{"formula": "HfO₂(-111) (monoclinic, fluorinated, 18.3 F/nm²)", "case": "recoil ejection of F from the surface, 8.674 eV primary knock-on atom F, 0.78 Å deeper than the outermost atom, 2 F–Hf bonds to the slab, directed along the normal toward vacuum, 1.31 nm² cell, 0 K, one simulation", "xc": "r²SCAN molecular dynamics", "greatest force pulling the F back [eV/Å]": 3.93, "rise of the F at the greatest force [Å]": 0.80, "angle of its flight from the normal (as the F comes clear) [degrees]": 14, "kinetic energy of its lateral motion (as the F comes clear) [eV]": 0.10, "kinetic energy of the slab (as the F comes clear) [eV]": 0.54, "largest displacement in the slab (as the F comes clear) [Å]": 0.59}
{"formula": "amorphous In-Ga-Zn oxide (In:Ga:Zn = 5:1:3)", "case": "In atom (bonded to 6 O; to 5 O without the defect; 3.45 Å from the defect) at interstitial H (charge -1; as H on metal; nearest metals In at 1.9 Å, In at 2.1 Å, Ga at 2.2 Å, Zn at 3.0 Å and Zn at 3.1 Å)", "xc": "r²SCAN", "remark": "such values missed their lab check, which had only other elements; a learned potential made the glass; usually not the lowest form at this charge", "quadrupole coupling C_Q of ¹¹⁵In [MHz]": 356, "field-gradient asymmetry η": 0.27}
{"formula": "indium zinc oxide (amorphous, 1 In per 1 Zn)", "case": "In atom (bonded to 6 O; 3.94 Å from the defect) at interstitial H (charge +1; as a hydroxyl; nearest metals Zn at 2.4 Å, In at 2.5 Å, Zn at 2.6 Å, In at 2.6 Å and In at 2.7 Å)", "xc": "LAK on r²SCAN geometries", "remark": "such values missed their lab check, which had only other elements; a learned potential made the glass", "quadrupole coupling C_Q of ¹¹⁵In [MHz]": 146}
{"formula": "aqueous conversion of [CoF3(OH)(H2O)2]⁻ (octahedral, singlet) to [CoF3(OH)(H2O)]⁻ (trigonal bipyramidal, quintet)", "case": "equation balanced using liquid H2O", "xc": "r²SCAN-D4/SMD//B3LYP-D4 with no outer waters", "remark": "not checked against measurements; a species may have a lower form", "standard Gibbs energy change at 25 °C [kJ/mol]": -27.9}
{"formula": "O-covered Al(100) at a coverage of 25.1 O atoms/nm², starting from the clean surface", "case": "periodic surface cell, 1.27 nm² in area", "xc": "r²SCAN+rVV10", "remark": "a rebuilt layer, which a real surface needn't reach", "mean Bader charge before the modification (surface Al bonded to 1 O of the added atoms) [e]": 0.01, "mean Bader charge after the modification (surface Al bonded to 1 O of the added atoms) [e]": 0.35, "mean length of the intact back bonds to Al before the modification (surface Al bonded to 1 O of the added atoms) [Å]": 2.832, "mean length of the intact back bonds to Al after the modification (surface Al bonded to 1 O of the added atoms) [Å]": 2.929}
{"formula": "transfer of C₂H₄ from adsorbed Rh(C₂H₄) to the Rh(211) surface, leaving a Rh adatom", "xc": "RPBE//rev-vdW-DF2", "remark": "this method puts whole depositions too far uphill", "reaction energy (each species adsorbed separately) [eV]": 0.11}
{"formula": "zincite (ZnO)", "case": "defect pair of substitutional N on the O site and a vacant O site (N_{O}–Va_{O}), most stable geometry for each charge state", "xc": "DD-r²SCAN", "remark": "not checked against measurements", "transition level above valence band (+2/+1) [eV]": 1.06, "pressure coefficient of the transition level's height above the valence band (+2/+1) [meV/GPa]": -17, "pressure coefficient of the transition level's depth below the conduction band (+2/+1) [meV/GPa]": 33}
{"formula": "isolated neutral C–Cu atom pair", "case": "lowest-energy spin-unrestricted solution found", "xc": "scalar-relativistic r²SCAN", "net number of unpaired spins (0.4 Å apart)": 1, "net number of unpaired spins (0.45 Å apart)": 1, "net number of unpaired spins (0.5 Å apart)": 3, "net number of unpaired spins (0.6 Å apart)": 3, "net number of unpaired spins (0.7 Å apart)": 3, "net number of unpaired spins (0.8 Å apart)": 3}